DFT results

Si(100)-(2×1), with one OH and one H on each dimer, and every OH on the same side of the row, surface Si atom (bonded to H and 2 Si, and to S of the adsorbate; 1.4 Å below the adsorbate-free surface's top heavy atom) beside adsorbed atomic S, coverage 0.85 per nm² by r²SCAN+rVV10 (remark: a bond of the surface opens) -> bond length Si-H 1.49 Å, bond length Si-Si 2.35 Å, bond length Si-S (to the adsorbate) 2.16 Å
CCHCC(C)O on Ir(211) by rev-vdW-DF2 -> net Bader charge on the adsorbate -1.00 e, work function change on adsorption (one adsorbate per 1.09 nm²) 0.26 eV, highest harmonic wavenumber of the adsorbate 3038 cm-1
reduced-density amorphous InGaZnO₄ (ρ = 5.24 g cm⁻³), In atom (bonded to 4 O at 2.02 to 2.17 Å), undefected host, quenched structure no. 4 by HSE06 on r²SCAN geometries (remark: such values missed their lab check, which had only other elements; a learned potential made the glass) -> quadrupole coupling C_Q of ¹¹⁵In 344 MHz
SiCl₃N(C(CH₃)(NCH(CH₃)₂))(CH(CH₃)₂) on a NiSi(111) surface with Ni and Si atoms in its terminating layer by rev-vdW-DF2 (remark: this method missed its lab check; a lower, chelated state may have been missed) -> adsorption energy (negative if bound) -1.03 eV, formation energy (against CH4(g), NH3(g), SiH4(g), HCl(g) and H2(g)) 2.69 eV
Ni₂CaSi in P6₃/mmc, monocrystalline with (101̄0) top facet, current flow along [1̄21̄0], zero surface specularity by r²SCAN + a Boltzmann size-effect model (remark: not checked against measurements; its bulk resistivity comes from a calculation that missed its lab check) -> square-wire resistivity at 295 K (5 nm wide) 20.6 μΩ cm, square-wire resistivity at 295 K (10 nm wide) 14.3 μΩ cm, square-wire resistivity at 295 K (20 nm wide) 11.2 μΩ cm
gas-phase DEA reaction e⁻ + TiCl → Ti + Cl⁻ by ωB97M-V//ωB97X-D3(BJ) (remark: not checked against measurements; a ground state's spin is unsure) -> thermochemical threshold energy at 0 K 0.75 eV
CH₂-bridged OSG (SiCOH) with CH₂ at 25% of the bridging sites (modeled as Si₃₂C₁₆O₄₈H₃₂), one H2O molecule, at the saddle point of the bottleneck found in one amorphous cell, encircled by 9 Si, 1 C and 8 O atoms, centered 2.16 Å from the closest unperturbed network atom, H and O making the closest contact at 1.68 Å by r²SCAN+rVV10 (remark: the glass is a bond-switching model) -> harmonic wavenumber of the guest with the glass held still (highest mode) 3830 cm-1, harmonic wavenumber of the guest with the glass held still (2nd highest mode) 3650 cm-1, harmonic wavenumber of the guest with the glass held still (3rd highest mode) 1580 cm-1, harmonic wavenumber of the guest with the glass held still (4th highest mode) 740 cm-1, harmonic wavenumber of the guest with the glass held still (5th highest mode) 520 cm-1, harmonic wavenumber of the guest with the glass held still (6th highest mode) 420 cm-1
gas-phase reaction e + CH₂(SiCl₃)₂ → SiCl₃CH₂SiCl₂⁺ + Cl + 2e with rearrangement of the fragment ion, parent molecule: bis(trichlorosilyl)methane by r²SCAN-D4//ωB97X-D3(BJ) (remark: not checked against measurements) -> thermochemical threshold energy at 0 K 11.41 eV
the reaction 1/2 [RuF5]2(g) + 5/6 B2H6(g) → Ru(s) + 5/3 BF3(g) + 5/2 H2(g) by rev-vdW-DF2 (remark: this method missed its lab check, putting depositions too far uphill) -> electronic reaction energy -8.69 eV, reaction free energy with each gas at 1 bar (200 °C) -10.64 eV, reaction free energy with each gas at 1 bar (300 °C) -10.99 eV, reaction free energy with each gas at 1 bar (400 °C) -11.34 eV
a-Al₂O₃ (7.2 OH/nm²), bis(tert-butylimido)bis(dimethylamido)molybdenum adsorbed on a full inhibitor layer of acetylacetone (enol) (bound by Hacac + OH* → C5H7O2* + H2O; 3.6 per nm²), less one molecule per cell,, 1.11 nm² of surface per supercell by optB88-vdW//r²SCAN+rVV10 (remark: not checked against measurements; crowded by its periodic images; one patch of a glass that a learned potential made; the slab has a lower form) -> molecular adsorption energy (negative if bound) -1.47 eV
ferroelectric orthorhombic hafnium(IV) oxide, indium incorporated on the hafnium sublattice, lowest-energy structure taken separately for each charge by r²SCAN (remark: not checked against measurements) -> lowest principal value of the elastic dipole (positive if it expands the crystal) (charge -1, Fermi level at the valence band top) 3.1 eV, middle principal value of the elastic dipole (positive if it expands the crystal) (charge -1, Fermi level at the valence band top) 6.6 eV, highest principal value of the elastic dipole (positive if it expands the crystal) (charge -1, Fermi level at the valence band top) 6.6 eV
hydroxylated (101) face of α-cristobalite (SiO₂) bearing 4.9 Q³ silanols per nm², etch step (*NH)SiF3 + H2O(g) → *NH2 + SiF3(OH)(g) (H2O breaking the last Si-N back bond), simulation box with 1.63 nm² in-plane area by transition-state theory on HSE06-D3(BJ)//r²SCAN+rVV10 with a CCSD(T) cluster correction (remark: r2SCAN+rVV10 missed its lab check on barriers) -> log10 of the rate of crossing the barrier in s⁻¹ (from the gas at 1 Torr, per free site, 250 °C) -6.1, log10 of the rate of crossing the barrier in s⁻¹ (from the gas at 1 Torr, per free site, 600 °C) -3.0, log10 of the rate constant of crossing the barrier in s⁻¹ (from the adsorbed state, 25 °C) -13.3, log10 of the rate constant of crossing the barrier in s⁻¹ (from the adsorbed state, 250 °C) -2.6, log10 of the rate constant of crossing the barrier in s⁻¹ (from the adsorbed state, 600 °C) 3.0
4H-carborundum in P6₃mc, interstitial rhodium, spin magnetic moments of 1 and 2 μB in charge states +2 and +1, respectively by r²SCAN (remark: the spin is unsure; the carrier changes its orbital on the way; such barriers missed their lab check, and real ones can be far lower) -> Marcus capture barrier (electron capture at charge +2) 1.36 eV, Marcus capture barrier (hole capture at charge +1) 0.09 eV
aqueous cleavage of the Si-N bond of Si(SiH3)(NH2)2-NHSiH3 (a cluster model of silicon-rich nitride) by acid hydrolysis with H3O⁺, plus 3 explicit H2O, etchant conc. 1 M, proceeding associatively by PBE0-D3(BJ)/SMD//B3LYP-D4 (remark: this method missed its lab check; probably overstates the barrier, as another protonated group would leave first; ωB97M-V's Si-N barriers are far below those from measured etch rates) -> Gibbs energy barrier at 25 °C (largest rise from the reactants or any minimum reached first, even off the path) 56.4 kJ/mol, log10 of the Eyring rate per bond in s⁻¹ (25 °C, 1 mol/L of etchant) 2.9
bare RuAl(110), surface Al atom (bonded to 6 Ru and 2 Al, and to O of the adsorbate; 0.2 Å above the adsorbate-free surface's top heavy atom) beside reacted AlMe2(OiPr) (split into C4H10AlO (on Al and Ru) and CH3 (on Ru)), coverage 1.00 per nm² by RPBE ΔSCF on r²SCAN+rVV10 geometries (remark: its lab check passed, but had no case like this; other products may be lower) -> core-level Al 2p3/2 binding-energy shift (relative to the substrate's own line) 0.69 eV
TDMAHf/Pt(111) adsorption system (bare surface), associative (non-dissociative) adsorption at 0.94 nm⁻² by r²SCAN+rVV10 -> shortest bond from adsorbate Hf to surface Pt 2.80 Å, shortest bond from adsorbate N to surface Pt 2.09 Å, largest change in Hf-N bond length on adsorption 0.311 Å, largest change in C-N bond length on adsorption 0.025 Å, largest change in C-H bond length on adsorption -0.011 Å